DFT results

harmonic transition-state theory on optB88-vdW//rev-vdW-DF2 run on reaction Rh(acac)(CO)2* + O* → Rh(CH3C(O)CHC(CH2)O)(CO)2* + OH* on Rh(111) precovered with 7.6 O per nm², 1.57 nm² cell, acac: acetylacetonate (remark: the same calculation in rev-vdW-DF2 missed its lab check on clean surfaces' barriers; the layer rearranges into a higher form than its reference, and a lower one may exist; the search may have missed a lower arrangement of the layer; may be too fast, as any rise to the separated fragments isn't counted) finished: log10 k_fwd (s⁻¹ per site, unit coverages) at 200 °C = 3.2, log10 k_fwd (s⁻¹ per site, unit coverages) at 300 °C = 4.8, log10 k_fwd (s⁻¹ per site, unit coverages) at 400 °C = 5.9